First-principles data

When a (001) superlattice of perovskite BaTiO3 and BaZrO3 (2 and 2 cation planes in turn, stress-free, space group Pnc2, pseudocubic axes a ≤ b) is calculated with LDA (remark: not checked against measurements), the lattice parameter a is 4.082 angstrom, the b lattice parameter is 4.082 angstrom, the c-axis length is 4.021 angstrom, the V/f.u. is 67.00 Å³, the mean interoctahedral B–X–B bond angle is 170.0 ° and the maximum absolute deviation of the lattice angles α, β, γ from 90° is 0.2 °.